{"formula": "Zr2Mo2C3Si", "sg": "P63mc, no. 186", "xc": "PBEsol", "density of states within about 0.4 eV of the Fermi level [states/eV per atom]": 0.371, "shear modulus (Hill average) [GPa]": 144.2, "Young's modulus (Hill average) [GPa]": 360.1, "elastic constant C11 [GPa]": 406.0, "elastic constant C12 [GPa]": 148.5, "elastic constant C13 [GPa]": 169.0}
{"formula": "InGa3Al2P6", "sg": "P-4m2, no. 115", "case": "(110) biaxial strain, ε = -1%", "xc": "PBE0@PBE", "computed band gap [eV]": 2.65}
{"formula": "Al2PSb", "sg": "P3m1", "case": "-1.5% uniaxial strain along [11-20]", "xc": "PBEsol+D3", "computed band gap [eV]": 0.25}
{"formula": "CoRuAl2", "sg": "P4/mmm, no. 123", "xc": "PET-OMat-S (machine-learned potential)", "lowest optical phonon at the zone centre (negative if imaginary) [cm⁻¹]": 174.8}
{"formula": "Bi3Se4Br", "sg": "C2/m, no. 12", "case": "-0.8% [010] uniaxial strain", "xc": "PBEsol", "lattice constant a [Å]": 20.52, "lattice constant b [Å]": 4.025, "lattice constant c [Å]": 11.97, "density [g/cm³]": 7.596, "mean distance to the nearest neighbour [Å]": 2.814, "shortest distance from Se to its first shell of neighbours [Å]": 2.723}
{"formula": "Nb5As4", "sg": "I4/m", "xc": "PBE", "density [g/cm³]": 7.462, "mean distance to the nearest neighbour [Å]": 2.672, "lattice constant a [Å]": 9.939, "lattice constant c [Å]": 3.443, "mean distance from the Nb site to its first shell of neighbours [Å]": 2.779}
{"formula": "In2Ga3P5", "sg": "R3m", "xc": "PBE", "mean electron mass [m_e]": 0.11}
{"formula": "Hf3Co2Si3", "sg": "Cmcm, no. 63", "case": "(001) biaxial strain, ε = -1%", "xc": "PBE", "volume [Å³/atom]": 15.1}
{"formula": "BiInO3", "sg": "C2/m", "xc": "SevenNet-0 (machine-learned potential)", "energy of formation [eV/atom]": -1.38}
{"formula": "Y3Sc4N7", "sg": "C2/m, no. 12", "xc": "PW91", "remark": "doubtful: the gap is so narrow that the bands may be crossed or inverted", "computed smallest direct gap [eV]": 0.708}
{"formula": "SnBrI", "case": "sheet, on the lattice of PbBrI", "xc": "HSE06@PBE", "remark": "doubtful", "ionization energy [eV]": 6.71}
{"formula": "TiN", "case": "(001) biaxial strain, ε = +1.5%", "xc": "GFN1-xTB (tight binding)", "energy relative to the unstrained cell [meV/atom]": 5.158, "mean in-plane stress, positive in tension [GPa]": 5.457}